Simulation summary

With r2SCAN+rVV10, we obtain for Ta_2 cluster on the bare buckled-dimer Si(100) surface in its p(2×2) cell (putative global minimum, unreacted with the surface) (remark: this method missed its lab check; may include a change of the surface itself; the intact adatom is only metastable; rests on an intact structure that is metastable against reacting with the surface) a binding energy per atom against isolated adatoms (positive if bound) of -0.20 eV and an energy to detach one atom as an isolated adatom of -0.40 eV. With r2SCAN+rVV10, we obtain for Au_2 cluster on β-Si3N4(10-10) with 4.5 NH2 and 4.5 NH groups per nm² (putative global minimum, unreacted with the surface) (remark: this method missed its lab check; may include a change of the surface itself) a binding energy per atom against isolated adatoms (positive if bound) of 1.31 eV, an energy to detach one atom as an isolated adatom of 2.61 eV, an energy per atom relative to the bulk metal of 1.13 eV and a binding energy per atom against free atoms (positive if bound) of 2.68 eV. With r2SCAN+rVV10, we obtain for Mg_6 on clean InP(110) (putative global minimum, unreacted with the surface) (remark: this method missed its lab check; the intact adatom is only metastable; a larger cell may hold a lower, longer shape; the flat form isn't level) a binding energy per atom against isolated adatoms (positive if bound) of -0.01 eV and an energy to detach one atom as an isolated adatom of 0.13 eV. Calculations on 2 Mg atoms clustered on an α-cristobalite SiO2(101) surface having 4.9 single surface hydroxyls (one OH per Si) per nm² (putative global minimum, unreacted with the surface) with GGA-PBEsol (remark: the same calculation in r2SCAN+rVV10 missed its lab check) yield a binding energy per atom against isolated adatoms (positive if bound) of 0.07 eV, an energy to detach one atom as an isolated adatom of 0.14 eV, an energy per atom relative to the bulk metal of 1.46 eV and a binding energy per atom against free atoms (positive if bound) of 0.26 eV.